1. gaseous IrCp(CO)(SMe2), name: carbonyl(cyclopentadienyl)(dimethyl sulfide)iridium: binary-encounter-Bethe (BEB) theory on Hartree-Fock orbitals with an ωB97M-V threshold (remark: not checked against measurements; Hartree-Fock's electronic state may differ from DFT's) peak electron-impact TICS 29.0 Å², electron ionization (EI) cross-section peak energy 74 eV